Computed values

Crystal & Space group & System & Functional & Remark & Result \\
\hline
monoclinic silver diphosphide & #14 & - & HSE06+SOC & - & undoped Seebeck coefficient (600 K) 74 μV/K; undoped Seebeck coefficient (900 K) 86 μV/K \\
Cs2CrO4 & Pnma & - & r²SCAN & - & vibrational free energy (50 K) 57 meV/atom; vibrational free energy (100 K) 51 meV/atom; vibrational free energy (200 K) 30 meV/atom; vibrational free energy (298 K) 1 meV/atom; vibrational free energy (600 K) -127 meV/atom; vibrational free energy (1000 K) -351 meV/atom \\
TeO2 & C2 & - & r²SCAN & signs depend on the cell's orientation & Pockels coefficient (r43) -12.3 pm/V; Pockels coefficient (r22) -7.16 pm/V; Pockels coefficient (r61) -6.76 pm/V; Pockels coefficient (r41) -5.35 pm/V; Pockels coefficient (r63) -3.97 pm/V; Pockels coefficient (r32) -3.32 pm/V \\
tetragonal Rb2KScF6 & I4/m & electrons as charge carriers & HSE06+SOC & - & Seebeck coefficient at 300 K (doping 1e+18 per cm³) -412 μV/K; Seebeck coefficient at 300 K (doping 1e+19 per cm³) -225 μV/K; Seebeck coefficient at 300 K (doping 1e+20 per cm³) -61 μV/K \\
hexagonal N$_{3}$SbSc$_{4}$ & #194 & temp. 300 K & r²SCAN & metallic, and in good metals electrons carry most of the heat; the lattice part leaves out scattering by electrons, so may be too high & lattice thermal conductivity 10 W/(m K); isotopically pure lattice thermal conductivity 11 W/(m K); lattice thermal conductivity in 100 nm grains 7.7 W/(m K); lattice thermal diffusivity 4.3 mm²/s; isochoric heat capacity 2.40 MJ/(m³ K); heat capacity weighted anharmonic linewidth percent of frequency 0.94 \\
triclinic Ga$_{2}$S$_{2}$Te$_{2}$Zn & #1 & - & r²SCAN and r²SCAN+rVV10 & signs depend on the cell's orientation & Pockels coefficient (r62) -0.32 pm/V; Pockels coefficient (r12) -0.30 pm/V; Pockels coefficient (r13) 0.20 pm/V; Pockels coefficient (r31) 0.17 pm/V; Pockels coefficient (r51) 0.14 pm/V; Pockels coefficient (r61) -0.13 pm/V \\
chalcopyrite LiInSe2 & I-42d & - & r²SCAN+rVV10 & - & nearest neighbours (Li–Se) 2.53 Å; nearest neighbours (In–Se) 2.59 Å \\
Cu2CdSnTe4 & I-42m & - & r²SCAN+rVV10 & - & vibrational free energy (50 K) 20 meV/atom; vibrational free energy (100 K) 13 meV/atom; vibrational free energy (200 K) -15 meV/atom; vibrational free energy (298 K) -55 meV/atom; vibrational free energy (600 K) -222 meV/atom; vibrational free energy (1000 K) -502 meV/atom \\
Ni2In3 & P-3m1 & - & r²SCAN & - & rms displacement along one axis at 0 K (Ni) 0.045 Å; rms displacement along one axis at 0 K (In) 0.038 Å \\
tetragonal GeIn$_{4}$Sb$_{2}$Te & #121 & temp. 300 K & r²SCAN+rVV10 & - & lattice thermal conductivity 6.1 W/(m K); isotopically pure lattice thermal conductivity 6.1 W/(m K); lattice thermal conductivity in 100 nm grains 2.9 W/(m K); lattice thermal diffusivity 5.1 mm²/s; isochoric heat capacity 1.20 MJ/(m³ K); heat capacity weighted anharmonic linewidth percent of frequency 1.5 \\
monoclinic Ca$_{2}$CoO$_{6}$Te & #14 & - & r²SCAN+U & - & rms displacement at 298 K (Te, a) 0.055 Å; rms displacement at 298 K (Te, b) 0.054 Å; rms displacement at 298 K (Te, c) 0.055 Å; rms displacement at 298 K (O, a) 0.082 Å; rms displacement at 298 K (O, b) 0.083 Å; rms displacement at 298 K (O, c) 0.084 Å \\
MgSiAsP & Cc & - & r²SCAN+SOC & - & undoped conductivity over relaxation time (900 K) 0.00042 ×10¹⁸ per Ω m s \\
rhombohedral AlCTi$_{2}$ & #160 & Al 2p3/2 level & HSE & - & binding energy from the Fermi level 72.16 eV \\
cubic BiCePt & #216 & temp. 300 K & r²SCAN+rVV10 & - & median free path (heat carriers) 27 nm; median speed (heat carriers) 1.7 km/s; median lifetime (heat carriers) 12 ps \\
hexagonal In$_{3}$La$_{3}$NiPt$_{2}$ & #189 & - & r²SCAN & - & plasma energy (a) 2.8 eV; plasma energy (c) 4.0 eV \\
BaMnPtO6 & P312 & at 300 K & r²SCAN & - & lattice thermal conductivity 6.0 W/(m K); isotopically pure lattice thermal conductivity 6.1 W/(m K); lattice thermal conductivity in 100 nm grains 4.6 W/(m K); lattice thermal diffusivity 2.8 mm²/s; isochoric heat capacity 2.19 MJ/(m³ K); heat capacity weighted anharmonic linewidth percent of frequency 1.2 \\
monoclinic AuCrSe$_{4}$ & #10 & - & r²SCAN & - & percent change of axes for 1 percent of volume (a) 0.39; percent change of axes for 1 percent of volume (b) 0.15; percent change of axes for 1 percent of volume (c) 0.46 \\
CdC2O4 & P21/c & - & r²SCAN & - & static dielectric constant 6.8 \\
TiPN3 & Amm2 & at 300 K & r²SCAN & - & lattice thermal conductivity 20 W/(m K); isotopically pure lattice thermal conductivity 20 W/(m K); lattice thermal conductivity in 100 nm grains 15 W/(m K); lattice thermal diffusivity 10 mm²/s; isochoric heat capacity 2.00 MJ/(m³ K); heat capacity weighted anharmonic linewidth percent of frequency 1.7 \\
tetragonal Au$_{2}$CaF$_{8}$ & #97 & temp. 600 K & r²SCAN & - & median free path (heat carriers) 8.8 nm; median speed (heat carriers) 1.7 km/s; median lifetime (heat carriers) 4.8 ps \\
tetragonal CoCrO$_{6}$Sb & #102 & temp. 600 K & r²SCAN+U & - & lattice thermal conductivity 9.3 W/(m K); isotopically pure lattice thermal conductivity 9.4 W/(m K); lattice thermal conductivity in 100 nm grains 6.9 W/(m K); lattice thermal diffusivity 2.5 mm²/s; isochoric heat capacity 3.76 MJ/(m³ K); heat capacity weighted anharmonic linewidth percent of frequency 2.0 \\
rhombohedral Mn$_{6}$O$_{12}$Sb & #148 & - & r²SCAN+U & may be too low, without LO-TO splitting & highest phonon frequency 751 cm-1 \\
rhombohedral ordered Mg$_{0.5}$Zn$_{0.5}$Se$_{0.5}$S$_{0.5}$ & #160 & - & r²SCAN & without LO-TO splitting & highest zone-center phonon 346 cm⁻¹ \\
rhombohedral AlO$_{6}$ScZn$_{3}$ & #160 & temp. 600 K & r²SCAN & - & median speed (heat carriers along the best direction) 2.3 km/s; median lifetime (heat carriers along the best direction) 6.3 ps \\
tetragonal AgTbTe$_{2}$ & #113 & - & r²SCAN and r²SCAN+rVV10 & - & static dielectric constant 17.8 \\
Sr2InRuO6 & P21/c & - & r²SCAN & - & volume 13.0 Å³ per atom \\
Mg7NiO8 & P4/mmm & - & HSE & - & electronic permittivity 3.23; refractive index 1.80; birefringence 0.024; reflectance below the gap 0.081; electronic polarisability 15.1 Å³ per formula unit \\
hexagonal AlCOY & #186 & - & r²SCAN & - & powder d 16.6 pm/V; largest d with pump and harmonic polarised alike 30.1 pm/V; Miller ratio 0.088 pm/V \\
Gd4Ru6O19 & I23 & - & r²SCAN & - & rms displacement along one axis at 0 K (Gd) 0.036 Å; rms displacement along one axis at 0 K (Ru) 0.029 Å; rms displacement along one axis at 0 K (O) 0.055 Å \\
SmAsO4 & I41/amd & holes & HSE & - & Seebeck coefficient at 600 K (doping 1e+18 per cm³) 844 μV/K; Seebeck coefficient at 600 K (doping 1e+19 per cm³) 646 μV/K; Seebeck coefficient at 600 K (doping 1e+20 per cm³) 448 μV/K; Seebeck coefficient at 600 K (doping 1e+21 per cm³) 250 μV/K \\
LaHf2F11 & Ibam & at 300 K & r²SCAN & - & frequency below which heat is carried (50%) 56 cm-1; frequency below which heat is carried (90%) 247 cm-1 \\
R-niobium(V) oxide & #12 & hole transport & r²SCAN+SOC & - & Seebeck coefficient at 600 K (doping 1e+18 per cm³) 776 μV/K; Seebeck coefficient at 600 K (doping 1e+19 per cm³) 578 μV/K; Seebeck coefficient at 600 K (doping 1e+20 per cm³) 381 μV/K; Seebeck coefficient at 600 K (doping 1e+21 per cm³) 197 μV/K \\